Calculated properties

At the PET-OMAD-S (machine-learned potential) level, cubic Ga4Sb3Bi (space group #215) (+1.6% biaxial strain in the (001) plane) shows an average volume per atom of 29.7 Å³/atom. At the DFT-PBEsol level, cubic W2Pt (space group #225) shows an average volume per atom of 18.1 Å³/atom. At the MACE-MPA-0 (machine-learned potential) level, InAl3O6 (space group R3) (+0.75% biaxial strain in the (10-10) plane) shows an average volume per atom of 9.8 Å³/atom. At the PBEsol+D3(BJ) level, cubic Li4OS (space group #215) shows an average volume per atom of 16.7 Å³/atom.